Simulation summary

Crystal  Symmetry  System  Functional  Remark  Result
(10-14) facet of MnCl2  -  reaction Mn* + PF3(g) → Mn(PF3)* at a top Mn atom (originally bonded to 5 Cl), in-plane supercell area: 1.58 nm2  RPBE//r2SCAN+rVV10  not checked against measurements  reaction energy of the ligand's uptake 0.09 eV
amorphous Ga-Zn oxide (Ga:Zn = 5:1)  -  O atom (bonded to 3 Ga; 2.97 Å from the defect) at an O vacancy holding one H (charge +1; as H on metal; the missing O was bonded to 3 Ga; nearest metals Ga at 1.9 Å, Ga at 2.0 Å, Ga at 2.3 Å, Ga at 3.4 Å and Ga at 3.4 Å)  r2SCAN  such values missed their lab check; a learned potential made the glass  quadrupole coupling C_Q of ¹⁷O 3.67 MHz; field-gradient asymmetry η 0.78
Ar at the Σ7 (321)/[-111] symmetric tilt GB in bcc Mo  -  Γ = 1/0.93 atoms/nm²  r2SCAN  only its sign was checked against measurements  Rice-Wang change in the work of separation per solute atom (negative if embrittling) (solute left where the cleavage finds it) -4.72 eV; change in the work of separation per area (solute left where the cleavage finds it) -0.81 J/m²
α-cristobalite SiO2(101) with 4.9 single silanols per nm²  -  band of the bend of OH bonded to Ge (the higher in wavenumber of 2 such; one mode per cell) at the reacting site after the step Ge-O-H* + Hf(NMe2)4 → Ge-O-Hf(NMe2)3* + HNMe2 (earlier: GeCl4 binds at O-H and loses Cl as HCl, then H2O replaces the grafted group's Cl with OH, releasing HCl (three times)), 1.6 nm² cell  PBEsol  not checked against measurements; the product may have lower forms; rough, from few k-points  infrared intensity (per cell, summed over both in-plane directions) 130 km/mol
bare monoclinic HfO2(001)  -  surface Hf atom (bonded to 6 O, and to F of the adsorbate; 1.2 Å below the adsorbate-free surface's top heavy atom) beside reacted XeF2 (split into Xe (on Hf) and 2 × F (on Hf)), coverage 0.95 per nm²  r2SCAN on r2SCAN+rVV10 geometries  the surface is metastable, as it has a lower form; other products may be lower  Bader charge of Hf (ground state) 2.63 e; Bader charge of Hf (with the core hole, counting its charge) 2.78 e
SiH3Cl adsorbed on Si-terminated PtSi(011) (axes b < a < c) carrying 5.1 preadsorbed F per nm²  -  periodic surface cell of 1.58 square nanometres  rev-vdW-DF2  -  net Bader charge on the adsorbate 0.04 e; work function change on adsorption -0.25 eV; highest harmonic wavenumber of the adsorbate 2210 cm-1
F-adsorbed Au(111) (θ = 6.9 F/nm², initially adsorbate-free surface)  -  in-plane supercell area: 0.87 nm2  r2SCAN+rVV10  a rebuilt layer, which a real surface needn't reach; this method missed its lab check on level shifts  work function 6.83 eV; change in work function from the unmodified surface 1.56 eV
zinc-blende-type Al0.67Sc0.33N alloyed with Ca and Ti at cation fractions of 2.08% and 2.08%, respectively  -  zero stress, one Al30Sc16TiCaN48 special quasirandom structure (SQS)  r2SCAN  not checked against measurements  lattice constant a 4.560 Å
adlayer of Cp on Si/Ti-terminated C54-TiSi2(131) (axes a < b < c)  -  periodic surface cell of 1.84 square nanometres  rev-vdW-DF2  not checked against measurements  mean formation energy per adsorbate (3.8 per nm², against CH4(g) and H2(g)) 4.86 eV; mean formation energy per adsorbate (4.3 per nm², against CH4(g) and H2(g)) 5.15 eV
bixbyite In2O3  #206  tin dopant on an indium site complexed with a magnesium dopant on an indium site (Sn_In–Mg_In), most stable configuration of each charge state  r2SCAN  not checked against measurements  lowest principal value of the elastic dipole (positive if it expands the crystal) (charge 0) -8.2 eV; middle principal value of the elastic dipole (positive if it expands the crystal) (charge 0) -7.4 eV; highest principal value of the elastic dipole (positive if it expands the crystal) (charge 0) -5.7 eV
aqueous-phase reaction of the OH⁻ anion with the cyclic silicon nitride cluster Si(NH2)2NH(SiH2NH)3 that breaks the Si–N bond of Si(NH2)2-NH  -  3 additional explicit waters, etchant concentration 1 mol/L, associative mechanism, alternative to the lowest-energy path located  r2SCAN-D4/SMD//B3LYP-D4  this method missed its lab check; ωB97M-V's Si-N barriers are far below those from measured etch rates  Gibbs energy barrier at 25 °C (largest rise from the reactants or any minimum reached first) 73.9 kJ/mol
SiH2I2 adsorbed on Sc/Si-terminated ScSi(010) (axes c < a < b)  -  -  detailed balance with unit sticking on optB88-vdW//rev-vdW-DF2  the same calculation in rev-vdW-DF2 missed its lab check on binding energies; an adsorbate has partly split; some starts fell apart, so it may be short-lived  log10 of the desorption rate constant in s⁻¹ (200 °C) -19.5; log10 of the desorption rate constant in s⁻¹ (300 °C) -13.2; log10 of the desorption rate constant in s⁻¹ (400 °C) -8.9
amorphous indium gallium oxide with an atomic In:Ga ratio of 1:2  -  O atom (bonded to 2 In and 2 Ga; 2.23 Å from the defect) at an O vacancy holding one H (charge -1; as H on metal; the missing O was bonded to 1 In and 3 Ga; nearest metals Ga at 1.4 Å, Ga at 2.0 Å, Ga at 2.3 Å, In at 3.1 Å and Ga at 3.3 Å)  HSE06 on r2SCAN geometries  such values missed their lab check; a learned potential made the glass; metals trap two of the electrons, and in HSE06 such forms are almost never as stable as charge +1  quadrupole coupling C_Q of ¹⁷O 3.30 MHz
GaAl7N8  Cm  Ce on Al's site, an ordered alloy, on the 4b site with 4 N neighbours at a mean 1.89 Å, in the growth that favours it most, with chemical potentials relative to the elements of -2.2 eV for Ce and -2.05 eV for Al  r2SCAN with HSE06 band edges  not converged with the cell's size; the defect may not keep this charge in a larger cell; not checked against measurements  formation energy with Fermi level at valence band top (charge -2) 14.38 eV
4H-SiC  -  interstitial carbon complexed with a scandium dopant on a silicon site (C_i–Sc_Si), 4H, charge +1, sites Si[4 C, 1.88–1.89 Å] and C[4 Si, 1.89 Å]  r2SCAN  such values missed their lab check  initial-state C 1s binding-energy shift from the perfect crystal (one atom 1.1 Å from the defect's centre) 2.16 eV; initial-state C 1s binding-energy shift from the perfect crystal (one atom 1.8 Å from the defect's centre) 1.91 eV; initial-state C 1s binding-energy shift from the perfect crystal (mean over 2 atoms 2.2 Å from the defect's centre) -0.45 eV; initial-state C 1s binding-energy shift from the perfect crystal (one atom 2.6 Å from the defect's centre) -0.41 eV; initial-state C 1s binding-energy shift from the perfect crystal (mean over 2 atoms 3.3 Å from the defect's centre) 0.42 eV; initial-state C 1s binding-energy shift from the perfect crystal (one atom 3.5 Å from the defect's centre) 1.14 eV
isolated Ir adatom at an Al-alloyed B-type step edge on Ir(111) (Al in alternate edge sites)  -  -  r2SCAN+rVV10  this method missed its lab check on barriers; the adatom is metastable, as it's lower once it enters or rearranges the surface; the program warned about an electronic state; the added element's arrangement is assumed  barrier for descending the step by exchange, from its upper edge 0.171 eV
GaN(0001) with every top Ga atom capped, three in four by OH and one in four by H2O  -  reaction O-H* + AlMe3 → O-AlMe2* + CH4 (first ligand exchange), 1.05 nm² simulation cell  r2SCAN+rVV10  not checked against measurements; other bonds change too; the polar slab has an unscreened field  adsorption energy before reaction (negative if bound) -1.38 eV
In dangling bond (backed by two P and one O) with added OH near the interface of Al2O3 on In-terminated InP(001)  -  InP side of interface 2 with Al2O3 (lower InP(001) face, cation-terminated), distance 0.3 Å  HSE06  one site in one model; the defect moves or rebonds away from this site; the site was built around H, so may be tight; a lower structure may be missing; the passivant also bonds to other atoms; not checked against measurements  binding energy (positive if bound) relative to a free OH radical (Fermi level at the VBM of InP) 2.51 eV; binding energy (positive if bound) relative to a free OH radical (Fermi level at mid-gap of InP) 3.18 eV; binding energy (positive if bound) relative to a free OH radical (Fermi level at the CBM of InP) 3.84 eV
bixbyite Y2O3  -  cobalt dopant on an yttrium site (Co_Y), 6-coordinate Y site, mean Y–O bond length 2.28 Å, spin-only moments 4 μB (charge 0) and 3 μB (charge -1)  HISS  such values missed their lab check  emission width at 0 K (electron capture at charge 0) 0.64 eV
single Ag adatom at an A step (with a square microfacet) of Pd(111)  -  -  transition-state theory on PBEsol  the same calculation in r2SCAN+rVV10 missed its lab check on barriers  rate per path of hopping on the terrace (25 °C) 4.3e+10 s⁻¹
silicon (100) surface in the 2×1 reconstruction with one chlorine atom at each end of every dimer  -  etch step (*Si)2(*SiCl)SnCl + Cl2(g) → (*Si)2SnCl2 + *SiCl2 (Cl2 breaking the Sn-Si dimer bond; Sn in place of the reacting Si atom), lateral cell size: 1.18 nm²  HSE06-D3(BJ)//r2SCAN+rVV10  not checked against measurements; other bonds change too; the product isn't quite the equation's  reaction energy (from the separated reactants to the product) -1.64 eV
B-Ta2O5  #15  titanium dopant on a tantalum site (Ti_Ta)  r2SCAN with HSE06 band edges  such peaks were too low in GaN; this method missed its lab check on levels  emission peak if radiative (electron capture at charge 0) 2.76 eV
orthorhombic Hf0.5Zr0.5O2 between W(001) electrodes  -  N on O's site (1.8 Å into the orthorhombic Hf0.5Zr0.5O2 from the electrode's outer plane that the polarization points away from; nearest its centre are N at 0.0 Å, W at 1.9 Å and Zr at 2.1 Å) in a stack  PBEsol on r2SCAN geometries  atoms' shifts narrowly missed their lab check; one small model of the interface  initial-state Zr 3d binding-energy shift caused by the defect (one atom 3.9 Å from the defect's centre) 0.02 eV
beta-Ga2O3  #12  manganese dopant on a gallium site (Mn_Ga), charge -1, spin 5/2, on the Ga site with 6 O at a mean 2.00 Å, about Cs symmetry, nucleus: Ga with 4 O at 1.80 to 1.87 Å, 3.27 Å from the atom with the most spin, mean of 2 alike  PBEsol on HSE06 geometries  -  quadrupole coupling eQVzz/h of ⁶⁹Ga -18.7 MHz; net spin on the atom (in its Voronoi cell) 0.007 electrons
amorphous gallium zinc oxide with an atomic Ga:Zn ratio of 2:1  -  O atom (neighbours Ga at 1.83 Å (which has 4 O), Zn at 1.86 Å (4 O), Zn at 1.95 Å (4 O)), no defects, quench #6, broadening = 1 eV, energy calibrated to expt. ZnO peak  r2SCAN with half a core hole  not checked against measurements; a learned potential made the glass  peak cross-section of the O K-edge absorption (1st of 2 peaks) 0.85 Mb; peak cross-section of the O K-edge absorption (2nd of 2 peaks) 1.33 Mb
(0001) surface of β-Si3N4 covered with NH2 (6.0 nm⁻²) and NH (6.0 nm⁻²)  -  reaction N-SiH2(NMe2)* + NH3 → N-SiH2(NH2)* + HNMe2 (co-reactant's ligand exchange; following N-H* + SiH2(NMe2)2 → N-SiH2(NMe2)* + HNMe2; the grafted Si is bonded to one NH of the surface), computational cell spanning 1.50 nm^2  HSE06-D3(BJ)//r2SCAN+rVV10 with a CCSD(T) cluster correction  r2SCAN+rVV10 missed its lab check on barriers  activation barrier (from the adsorbed state) 1.58 eV; transition-state energy (relative to the separated reactants) 1.31 eV; reverse barrier (from the adsorbed products) 1.41 eV
GaAs  -  silicon dopant on a gallium site complexed with a nitrogen dopant on an arsenic site (Si_Ga–N_As), charge 0, spin 1/2, about Cs symmetry, nucleus: As with 1 Si at 2.45 Å and 3 Ga at 2.48 to 2.51 Å, 2.45 Å from the atom with the most spin, mean of 2 alike  PBEsol on HSE06 geometries  this charge is never the stable one; probably depends on the cell's size  quadrupole coupling eQVzz/h of ⁷⁵As 60.8 MHz; net spin on the atom (in its Voronoi cell) 0.025 electrons
MgZnO2 (Pmc21) with Mo on 6.25% of the Zn sites (1.3×10²¹ cm⁻³)  -  ordered alloy, periodic array of neutral dopants, at the undoped r2SCAN lattice, site symmetry 1  r2SCAN  not checked against measurements; another form is close in energy, and other methods may prefer it; dopant states pin the Fermi level, so the carrier count is an estimate  change from spin-orbit coupling in the Fermi level's depth in the band (undoped host with as many electrons in rigid bands) 0.000 eV
MgZnO2, Pmc2₁ phase, with 6.25% of Zn replaced by W (1.3 × 10^21 cm^-3)  -  ordered alloy, periodic array of neutral dopants, at the undoped r2SCAN lattice, site symmetry 1, no spin-orbit coupling  LAK on r2SCAN geometries  not checked against measurements; another form is close in energy, and other methods may prefer it  mean energy of the lowest majority-spin W d level in the conduction band (above the valence band edge) 3.76 eV; bottom of the lowest majority-spin W d level in the conduction band (above the valence band edge) 3.70 eV; top of the lowest majority-spin W d level in the conduction band (above the valence band edge) 3.91 eV; filling of the lowest majority-spin W d level in the conduction band 0.0 %; share on W of the lowest majority-spin W d level in the conduction band 67 %
reaction Rh(C2H4)2(acac)* + O* → Rh(C2H4)2* + CH3C(O)2CHC(CH3)O* on Rh(100)  -  acac: acetylacetonate  r2SCAN+rVV10//rev-vdW-DF2  the same calculation in rev-vdW-DF2 missed its lab check; only an estimate, as no saddle converged  activation barrier from the separately adsorbed reactants 2.01 eV
the gas-phase reaction Si(CH3)3(NHSi(CH3)3) + Si(NH2)(OSiH3)3 → Si(CH3)3(NH2) + Si(CH3)3(NHSi(OSiH3)3)  -  second reactant: a molecular model of an amino group on oxide; surface modeled: silicon oxynitride  PW6B95-D3(BJ)//ωB97X-D3(BJ)  not checked against measurements  activation enthalpy at 298 K (from separated reactants, singlet path) 77.2 kJ/mol
S substituting for Si at the (211) twin boundary in C11b MoSi2  -  Γ = 1/0.85 atoms/nm²  r2SCAN  not checked against measurements  free-surface segregation energy from a substitutional site in bulk MoSi2 (negative if bound) (solute at its most stable site on either fracture surface) -2.76 eV